Computed values

crystal & space group & system & theory & remark & result \\
\hline
amorphous phase of In-Ga-Zn-O with 1:1:4 cation stoichiometry & - & O atom (neighbours Ga at 1.86 Å (which has 4 O), Ga at 1.87 Å (4 O), Zn at 1.89 Å (4 O)), melt-quench model no. 3, without defects & HSE06 ΔSCF on r2SCAN geometries & not checked against measurements; a learned potential made the glass & EB(O 1s) − ⟨EB(O 1s, defect-free film)⟩ 0.81 eV \\
ligand-exchange equilibrium [MoO₂(HPO₄)(OH)(H₂O)₂]⁻ + H₃PO₄ ⇌ [MoO₂(H₂PO₄)₂(OH)(H₂O)]⁻ + H₂O in water & - & ligand, in any protonation state: phosphate & ωB97M-V/SMD//B3LYP-D4 with 12 explicit outer waters plus a DLPNO-CCSD(T) correction found without them & not checked against measurements, and ωB97M-V/SMD's mean absolute error on binding constants is 1.8 log units & log10(Keq) at T = 25 °C 1.3 \\
Cu (111), bare & - & reaction Ru(EtCp)2 → C14H17Ru* + H* (by C-H scission; Ru(EtCp)2 = bis(ethylcyclopentadienyl)ruthenium), at a gas pressure of 10 Pa, in a 0.88 nm² simulation cell & transition-state theory on rev-vdW-DF2//r2SCAN+rVV10 & this method missed its lab check on sticking probabilities; crowded by its periodic images; with estimated vibrations & Arrhenius activation energy of the reaction from the adsorbed state at 250 °C 1.05 eV; log10 of the first-order rate constant for reaction of the adsorbed species, in s⁻¹, at 250 °C 2.2; log10(k_−1/s⁻¹) for the reverse step at 250 °C 5.6; log10 of the reaction probability at 250 °C -6.5 \\
bare tungsten(110) versus amorphous SiO₂, OH coverage 4.1 nm⁻² & - & initial uptake of methoxo(methyl)bis(methylcyclopentadienyl)hafnium after the inhibitor 3-hexyne (100 Pa; a full layer wherever it stays), precursor supplied at 10 Pa & transition-state theory on r2SCAN+rVV10 (no better than guessing on published processes) & this method missed its lab check on sticking probabilities; first steps on ideal surfaces, not a film's selectivity; one patch of a glass that a learned potential made; the reference surface relaxed to a lower form; the slab has a lower form; this approach missed its lab check on selectivity; uptake on W(110) is rough & log10 of the W(110)/SiO₂ uptake rate ratio at 150 °C -21.0; log10 of the W(110)/SiO₂ uptake rate ratio at 250 °C -17.8; log10 of the W(110)/SiO₂ uptake rate ratio at 350 °C -15.1 \\
Al(N(CH₃)₂)2Br* → Al(N(CH₃)₂)2* + Br* on the Al/Sc-terminated Al₃Sc(111) surface & - & - & RPBE//rev-vdW-DF2 & this method puts whole depositions too far uphill & reaction energy E_rxn, non-interacting separate adsorbates -0.31 eV \\
α-cristobalite SiO₂(101) surface with a single-silanol density of 4.9 nm⁻² & - & reaction O-Sn(NMe2)3* → O-SnH(NMe2)2* + MeN=CH2 (β-hydride elimination; following O-H* + Sn(NMe2)4 → O-Sn(NMe2)3* + HNMe2; the grafted Sn is bonded to one O of the surface), periodic surface cell, 1.63 nm² & r2SCAN+rVV10 & not checked against measurements & reaction energy including product desorption, at the best site found 1.37 eV \\
amorphous phase of In-Ga-Zn-O with 3:1:2 cation stoichiometry & - & O atom (neighbours In at 2.03 Å (which has 5 O), Ga at 2.08 Å (4 O), In at 2.14 Å (6 O), In at 2.19 Å (6 O); H at 2.29 Å; 2.29 Å from the defect) at interstitial H (charge -1; as H on metal; nearest metals Ga at 1.8 Å, In at 1.8 Å, Zn at 2.9 Å, In at 3.0 Å and In at 3.3 Å) & r²SCAN & not checked against measurements; a learned potential made the glass; usually not the lowest form at this charge; without the cell's charged background, about 0.2 eV higher per unit of positive charge; with the core hole its sign may differ & initial-state O 1s binding energy relative to the average for oxygen in the defect-free film 0.06 eV; initial-state O 1s core-level binding energy shift relative to the same atom in the defect-free structure -0.32 eV \\
InGaZnO₄ & No. 10 & Sn_{Ga}-Oᵢ associate, cation-ordered cell, minimum-energy defect configuration for every charge state & DD-r2SCAN & not checked against measurements & lowest principal value of the force dipole tensor at defect charge q = -1, Fermi level at the top of the valence band (positive when it dilates the crystal) 15.2 eV; middle principal elastic dipole moment at charge -1, Fermi level at VBM (sign convention: positive expands the crystal) 23.8 eV; P1 in the -1 charge state for EF = Ev (elastic dipole principal values ordered P1 ≥ P2 ≥ P3, positive for dilatation of the crystal) 25.8 eV \\
V_O in amorphous In-Ga-O (In:Ga = 1:2 at. ratio) & - & realization no. 5 of the 180-atom cell & DD-PBE0 + transition-state theory with r2SCAN prefactors & a learned potential made the glass; not checked against measurements; the highest saddle's energy is only estimated & Ea of defect diffusion in charge state +2, 100–400 °C 1.18 eV; log10 of the frequency factor D0 for diffusion in cm²/s, charge +2, 100–400 °C -1.8 \\
GaN & - & Cr_{Ga} defect, charge 0, spin 3/2, about C1 symmetry, nucleus: Ga with 4 N at 1.95 to 1.96 Å, 3.2 Å from the atom with the most spin, mean of 2 alike & r2SCAN on HSE06 geometries & - & nuclear quadrupole coupling constant (NQCC) of gallium-69 2.89 MHz; Voronoi atomic spin population ρ 0.010 electrons \\
adsorbed oxygen atom on freestanding single-layer MoS₂ (2H phase) under a biaxial tensile strain of 2% & - & - & dielectric-dependent range-separated hybrid r2SCAN & - & ground-state charge for electron chemical potential at midgap 0.00 e; single stable charge state 0.00 e \\
gaseous Ti(C6H6)2 & - & 10 Pa mixed with 100 Pa of N₂ & unimolecular rate theory on CCSD(T)//PBE0-D3(BJ) & the same calculation in ωB97M-V missed its lab check on main-group rates; the fastest channel needs a change of spin, so may be far slower; the program warned about an electronic state; a ground state's spin is unsure & log10(k_max / s⁻¹) for total one-step unimolecular decomposition at 100 °C, with k_max an upper bound -34.8; log10(k_max / s⁻¹) for total one-step unimolecular decomposition at 200 °C, with k_max an upper bound -23.1; log10(k_max / s⁻¹) for total one-step unimolecular decomposition at 300 °C, with k_max an upper bound -15.5; log10(k_max / s⁻¹) for total one-step unimolecular decomposition at 400 °C, with k_max an upper bound -10.2; temperature giving an upper bound of 0.01 s⁻¹ on the total first-order rate constant for one-step unimolecular decomposition 650 °C \\
a shorted capacitor of polar (Pca21) Hf0.5Zr0.5O2 (001) between Cu(110) electrodes & - & 8 cation planes thick, ordered alloy, fcc Cu strained to fit the film, abrupt single-domain model, polarization counted from cubic fluorite & PBEsol with a finer k-mesh on r2SCAN+rVV10 geometries & the same calculation in HSE06 missed its lab check & electron barrier height for polarization directed away from the interface 1.68 eV; electron Schottky barrier height with polarization pointing toward the interface 1.78 eV; hole Schottky barrier height with polarization pointing away from the interface 2.35 eV; hole barrier height for polarization directed toward the interface 2.25 eV \\
GaAs & No. 216 & Ni_i at the Ga-terminated core of the 30° Shockley partial, Burgers vector 1/6⟨112⟩, line along ⟨110⟩, glide plane (111), core structure: glide set, with its core atoms paired along the line, one defect per 16.0 Å of line & HSE06 on r2SCAN geometries & not checked against measurements & stable q (core site, EF − EV = Eg/2) 0.00 e; most stable charge state in the bulk with the Fermi level at mid-gap 0.00 e; (+1/0) transition level above the bulk valence band maximum for the defect at the dislocation core 0.67 eV; bulk defect level (+1/0) above Ev 0.60 eV \\
gaseous TiCl4(OH2)⁻ & - & doublet, anion of: aquatetrachlorotitanium & ωB97X-D3(BJ) & - & shortest center-to-ligand Ti-Cl distance 2.279 Å; longest Ti(center)–Cl(ligand) distance 2.346 Å; Ti-O internuclear distance 2.323 Å; smallest ∠(Cl–Ti–Cl) 98 °; maximum Cl-Ti-Cl angle 122 °; smallest Cl–Ti–O bond angle 78 ° \\
a-TiO₂ (4.1 OH/nm²) & - & tetrakis(dimethylamido)hafnium adsorbed on a full inhibitor layer of aniline (bound by aniline + OH* → C6H6N* + H2O; 2.7 per nm²), simulation cell cross-section 1.46 nm² & transition-state theory on HSE06-D3(BJ)//r2SCAN+rVV10 & not checked against measurements; one patch of a glass that a learned potential made; with estimated vibrations & activation energy for molecular desorption from the Arrhenius equation at 250 °C 2.19 eV; log10 of the first-order rate constant for molecular desorption in s⁻¹ at 150 °C -2.5; log10 of the first-order rate constant for molecular desorption in s⁻¹ at 250 °C 2.5; log10 of the first-order rate constant for molecular desorption in s⁻¹ at 350 °C 5.9 \\